Calculated properties

Formula & Symmetry & Functional & Result \\
\hline
nickel gallium boride (Ni$_3$GaB) & P6$_3$/mmc, hexagonal & r2SCAN meta-GGA & imaginary part of the dielectric constant due to interband transitions at 3 eV 9.2; imaginary part of the dielectric constant due to interband transitions at 5 eV 12 \\
lithium rhodium phosphide (LiRhP) & P4/nmm, tetragonal & r2SCAN meta-GGA & imaginary part of the dielectric constant due to interband transitions at 0.5 eV 21; imaginary part of the dielectric constant due to interband transitions at 0.75 eV 22; imaginary part of the dielectric constant due to interband transitions at 1 eV 14; imaginary part of the dielectric constant due to interband transitions at 1.25 eV 8.5; imaginary part of the dielectric constant due to interband transitions at 1.5 eV 5.5; imaginary part of the dielectric constant due to interband transitions at 2 eV 7.0 \\
zirconium palladium phosphide (Zr$_3$Pd$_4$P$_4$) & Pm, monoclinic & r2SCAN meta-GGA & imaginary part of the dielectric constant due to interband transitions at 3 eV 15; imaginary part of the dielectric constant due to interband transitions at 5 eV 8.4 \\
NdIr2B2 & Fddd & r2SCAN meta-GGA & imaginary part of the dielectric constant due to interband transitions at 0.5 eV 50; imaginary part of the dielectric constant due to interband transitions at 0.75 eV 23; imaginary part of the dielectric constant due to interband transitions at 1 eV 14; imaginary part of the dielectric constant due to interband transitions at 1.25 eV 9.5; imaginary part of the dielectric constant due to interband transitions at 1.5 eV 9.9; imaginary part of the dielectric constant due to interband transitions at 2 eV 11 \\
intermetallic Tc$_3$Ir & P6$_3$/mmc, hexagonal & r2SCAN meta-GGA & imaginary part of the dielectric constant due to interband transitions at 0.5 eV 102; imaginary part of the dielectric constant due to interband transitions at 0.75 eV 71; imaginary part of the dielectric constant due to interband transitions at 1 eV 49; imaginary part of the dielectric constant due to interband transitions at 1.25 eV 38; imaginary part of the dielectric constant due to interband transitions at 1.5 eV 30; imaginary part of the dielectric constant due to interband transitions at 2 eV 29 \\
intermetallic BaSr$_2$Pd$_2$ & P4/mbm, tetragonal & r2SCAN meta-GGA & imaginary part of the dielectric constant due to interband transitions at 0.5 eV 39; imaginary part of the dielectric constant due to interband transitions at 0.75 eV 29; imaginary part of the dielectric constant due to interband transitions at 1 eV 28; imaginary part of the dielectric constant due to interband transitions at 1.25 eV 25; imaginary part of the dielectric constant due to interband transitions at 1.5 eV 19; imaginary part of the dielectric constant due to interband transitions at 2 eV 15 \\
intermetallic La$_3$Pd$_2$Al$_9$ & Immm, orthorhombic & r2SCAN meta-GGA & imaginary part of the dielectric constant due to interband transitions at 3 eV 13; imaginary part of the dielectric constant due to interband transitions at 5 eV 8.9 \\
Ba3SnBr2 & Immm & r2SCAN+rVV10 & imaginary part of the dielectric constant due to interband transitions at 3 eV 4.5; imaginary part of the dielectric constant due to interband transitions at 5 eV 3.6 \\
intermetallic Ag$_2$Ga$_3$ & Fdd2, orthorhombic & r2SCAN meta-GGA & imaginary part of the dielectric constant due to interband transitions at 0.5 eV 136; imaginary part of the dielectric constant due to interband transitions at 0.75 eV 106; imaginary part of the dielectric constant due to interband transitions at 1 eV 76; imaginary part of the dielectric constant due to interband transitions at 1.25 eV 52; imaginary part of the dielectric constant due to interband transitions at 1.5 eV 39; imaginary part of the dielectric constant due to interband transitions at 2 eV 26 \\
SrNbNiAs2 & I-4m2 & r2SCAN meta-GGA & imaginary part of the dielectric constant due to interband transitions at 0.5 eV 8.7; imaginary part of the dielectric constant due to interband transitions at 0.75 eV 6.3; imaginary part of the dielectric constant due to interband transitions at 1 eV 9.3; imaginary part of the dielectric constant due to interband transitions at 1.25 eV 13; imaginary part of the dielectric constant due to interband transitions at 1.5 eV 13; imaginary part of the dielectric constant due to interband transitions at 2 eV 12 \\
chromium nickel phosphide (CrNiP) & P-62m, hexagonal & r2SCAN meta-GGA & imaginary part of the dielectric constant due to interband transitions at 3 eV 14; imaginary part of the dielectric constant due to interband transitions at 5 eV 7.7 \\
intermetallic LaY$_2$Sn & P4/mmm, tetragonal & r2SCAN meta-GGA & imaginary part of the dielectric constant due to interband transitions at 3 eV 9.4; imaginary part of the dielectric constant due to interband transitions at 5 eV 8.6 \\
scandium platinum nitride (Sc$_3$PtN) & Pm-3m, cubic & r2SCAN meta-GGA & imaginary part of the dielectric constant due to interband transitions at 0.5 eV 37; imaginary part of the dielectric constant due to interband transitions at 0.75 eV 40; imaginary part of the dielectric constant due to interband transitions at 1 eV 21; imaginary part of the dielectric constant due to interband transitions at 1.25 eV 9.3; imaginary part of the dielectric constant due to interband transitions at 1.5 eV 8.8; imaginary part of the dielectric constant due to interband transitions at 2 eV 9.0 \\
intermetallic HfTiMnCo & F-43m, cubic & r2SCAN meta-GGA & imaginary part of the dielectric constant due to interband transitions at 0.5 eV 52; imaginary part of the dielectric constant due to interband transitions at 0.75 eV 50; imaginary part of the dielectric constant due to interband transitions at 1 eV 39; imaginary part of the dielectric constant due to interband transitions at 1.25 eV 30; imaginary part of the dielectric constant due to interband transitions at 1.5 eV 26; imaginary part of the dielectric constant due to interband transitions at 2 eV 25 \\
intermetallic Ca$_5$AgAu$_4$ & P4/mmm, tetragonal & r2SCAN meta-GGA & imaginary part of the dielectric constant due to interband transitions at 0.5 eV 6.2; imaginary part of the dielectric constant due to interband transitions at 0.75 eV 2.5; imaginary part of the dielectric constant due to interband transitions at 1 eV 2.4; imaginary part of the dielectric constant due to interband transitions at 1.25 eV 2.5; imaginary part of the dielectric constant due to interband transitions at 1.5 eV 3.4; imaginary part of the dielectric constant due to interband transitions at 2 eV 5.9 \\
strontium palladium arsenide (Sr$_3$PdAs$_4$) & Immm, orthorhombic & r2SCAN+rVV10 & imaginary part of the dielectric constant due to interband transitions at 0.5 eV 2.6; imaginary part of the dielectric constant due to interband transitions at 0.75 eV 4.8; imaginary part of the dielectric constant due to interband transitions at 1 eV 3.8; imaginary part of the dielectric constant due to interband transitions at 1.25 eV 7.7; imaginary part of the dielectric constant due to interband transitions at 1.5 eV 14; imaginary part of the dielectric constant due to interband transitions at 2 eV 7.0 \\
calcium silver germanide (CaAgGe) & Imm2, orthorhombic & r2SCAN meta-GGA & imaginary part of the dielectric constant due to interband transitions at 0.5 eV 18; imaginary part of the dielectric constant due to interband transitions at 0.75 eV 11; imaginary part of the dielectric constant due to interband transitions at 1 eV 6.5; imaginary part of the dielectric constant due to interband transitions at 1.25 eV 7.8; imaginary part of the dielectric constant due to interband transitions at 1.5 eV 9.6; imaginary part of the dielectric constant due to interband transitions at 2 eV 19 \\
intermetallic Sc$_3$Ni$_2$Zn & P4/mmm, tetragonal & r2SCAN meta-GGA & imaginary part of the dielectric constant due to interband transitions at 0.5 eV 61; imaginary part of the dielectric constant due to interband transitions at 0.75 eV 30; imaginary part of the dielectric constant due to interband transitions at 1 eV 18; imaginary part of the dielectric constant due to interband transitions at 1.25 eV 13; imaginary part of the dielectric constant due to interband transitions at 1.5 eV 9.1; imaginary part of the dielectric constant due to interband transitions at 2 eV 6.6 \\
Sc3HfRh2 & Pmc21 & r2SCAN meta-GGA & imaginary part of the dielectric constant due to interband transitions at 0.5 eV 71; imaginary part of the dielectric constant due to interband transitions at 0.75 eV 46; imaginary part of the dielectric constant due to interband transitions at 1 eV 26; imaginary part of the dielectric constant due to interband transitions at 1.25 eV 21; imaginary part of the dielectric constant due to interband transitions at 1.5 eV 20; imaginary part of the dielectric constant due to interband transitions at 2 eV 17 \\
Ta2V3Ga & R-3m & r2SCAN meta-GGA & imaginary part of the dielectric constant due to interband transitions at 3 eV 18; imaginary part of the dielectric constant due to interband transitions at 5 eV 12 \\
intermetallic Cu$_2$AgAu$_9$ & P4/mmm, tetragonal & r2SCAN meta-GGA & imaginary part of the dielectric constant due to interband transitions at 0.5 eV 74; imaginary part of the dielectric constant due to interband transitions at 0.75 eV 19; imaginary part of the dielectric constant due to interband transitions at 1 eV 7.6; imaginary part of the dielectric constant due to interband transitions at 1.25 eV 3.7; imaginary part of the dielectric constant due to interband transitions at 1.5 eV 1.9; imaginary part of the dielectric constant due to interband transitions at 2 eV 3.7 \\
intermetallic YSn & Cmcm, orthorhombic & r2SCAN meta-GGA & imaginary part of the dielectric constant due to interband transitions at 3 eV 15; imaginary part of the dielectric constant due to interband transitions at 5 eV 9.4 \\
intermetallic EuPd$_3$Al$_2$ & P6/mmm, hexagonal & r2SCAN meta-GGA & imaginary part of the dielectric constant due to interband transitions at 3 eV 5.3; imaginary part of the dielectric constant due to interband transitions at 5 eV 5.9 \\
magnesium iridium indium silicide (Mg$_4$Ir$_2$InSi) & P-6m2, hexagonal & r2SCAN meta-GGA & imaginary part of the dielectric constant due to interband transitions at 3 eV 7.4; imaginary part of the dielectric constant due to interband transitions at 5 eV 8.9 \\
intermetallic Zr$_3$ZnGa$_3$ & C2/m, monoclinic & r2SCAN meta-GGA & imaginary part of the dielectric constant due to interband transitions at 0.5 eV 78; imaginary part of the dielectric constant due to interband transitions at 0.75 eV 38; imaginary part of the dielectric constant due to interband transitions at 1 eV 24; imaginary part of the dielectric constant due to interband transitions at 1.25 eV 21; imaginary part of the dielectric constant due to interband transitions at 1.5 eV 20; imaginary part of the dielectric constant due to interband transitions at 2 eV 17 \\
scandium hafnium antimonide (Sc$_5$HfSb$_6$) & C2/m, monoclinic & r2SCAN+rVV10 & imaginary part of the dielectric constant due to interband transitions at 3 eV 14; imaginary part of the dielectric constant due to interband transitions at 5 eV 7.7 \\
Sc$_6$Ga$_2$ON & Fm-3m, cubic & r2SCAN meta-GGA & imaginary part of the dielectric constant due to interband transitions at 0.5 eV 3.3; imaginary part of the dielectric constant due to interband transitions at 0.75 eV 1.7; imaginary part of the dielectric constant due to interband transitions at 1 eV 9.2; imaginary part of the dielectric constant due to interband transitions at 1.25 eV 13; imaginary part of the dielectric constant due to interband transitions at 1.5 eV 15; imaginary part of the dielectric constant due to interband transitions at 2 eV 19 \\
tantalum aluminum silicide (Ta$_6$AlSi) & Pm-3, cubic & r2SCAN meta-GGA & imaginary part of the dielectric constant due to interband transitions at 3 eV 16; imaginary part of the dielectric constant due to interband transitions at 5 eV 10 \\
intermetallic SrLaY$_2$Ru & P4/mmm, tetragonal & r2SCAN meta-GGA & imaginary part of the dielectric constant due to interband transitions at 3 eV 15; imaginary part of the dielectric constant due to interband transitions at 5 eV 2.9 \\
intermetallic Nb$_6$AlSn & Pm-3, cubic & r2SCAN meta-GGA & imaginary part of the dielectric constant due to interband transitions at 0.5 eV 88; imaginary part of the dielectric constant due to interband transitions at 0.75 eV 54; imaginary part of the dielectric constant due to interband transitions at 1 eV 38; imaginary part of the dielectric constant due to interband transitions at 1.25 eV 38; imaginary part of the dielectric constant due to interband transitions at 1.5 eV 31; imaginary part of the dielectric constant due to interband transitions at 2 eV 26 \\
intermetallic YTi$_2$ & Cmcm, orthorhombic & r2SCAN meta-GGA & imaginary part of the dielectric constant due to interband transitions at 0.5 eV 62; imaginary part of the dielectric constant due to interband transitions at 0.75 eV 42; imaginary part of the dielectric constant due to interband transitions at 1 eV 27; imaginary part of the dielectric constant due to interband transitions at 1.25 eV 24; imaginary part of the dielectric constant due to interband transitions at 1.5 eV 29; imaginary part of the dielectric constant due to interband transitions at 2 eV 24 \\
strontium platinum arsenide (SrPt$_2$As$_2$) & P4/nmm, tetragonal & r2SCAN meta-GGA & imaginary part of the dielectric constant due to interband transitions at 0.5 eV 53; imaginary part of the dielectric constant due to interband transitions at 0.75 eV 32; imaginary part of the dielectric constant due to interband transitions at 1 eV 26; imaginary part of the dielectric constant due to interband transitions at 1.25 eV 23; imaginary part of the dielectric constant due to interband transitions at 1.5 eV 20; imaginary part of the dielectric constant due to interband transitions at 2 eV 9.9 \\